First-principles data

ZnC4O4·2H2O in C2/c / r²SCAN / Zn-site Vzz 3.62 ×10²¹ V/m² / EFG asymmetry parameter η at the Zn site 0.87 / modulus of the zinc nuclear quadrupole coupling e²Qq/h 10.7 MHz / highest Zn NQR frequency 2.89 MHz
Rh2Pt in Immm / r²SCAN / absorptive part ε2 of the interband dielectric function averaged from 800 to 2500 nm 60